Computed values

Q: What does r2SCAN meta-GGA give for CrRu2 (Cm, No. 8)?
A: The Cr 3d PDOS per atom integrated over occupied states is 4.9, the occupied Cr 3d band center relative to the Fermi level is -2.13 eV, the Ru 4d PDOS per atom integrated over occupied states is 7.2 and the occupied Ru 4d band center relative to the Fermi level is -2.99 eV.